Calculated properties

## aqueous Si-N acid hydrolysis of Si(NH<sub>2</sub>)<sub>2</sub>(OH)-NHSiH<sub>3</sub> (SiN cluster model) with H<sub>3</sub>O⁺, microsolvated by 2 extra waters, 1 mol/L etchant, associative route, not the most favorable path found
DLPNO-CCSD(T)/CBS//B3LYP-D4 plus ωB97M-V/SMD solvation results
remark: this method missed its lab check; the vibrations don't confirm a saddle; ωB97M-V's Si-N barriers are far below those from measured etch rates
effective activation Gibbs energy at 25 °C (maximum rise above the lowest preceding minimum, reactants included): 81.8 kJ mol⁻¹

## otherwise clean (110)-oriented AlAs surface, reaction AsH2C(CH3)3(g) + Cl* → AsHC(CH3)3* + HCl(g) (exchange with a surface group; the molecule's H atom bonds to the surface group's Cl atom, and the rest of the molecule stays on the surface) at a surface Al atom, H on an adjacent As, 1.36 nm² surface cell
rev-vdW-DF2//r²SCAN+rVV10 results
remark: not checked against measurements; no saddle was found
activation barrier relative to the adsorbed state: 2.24 eV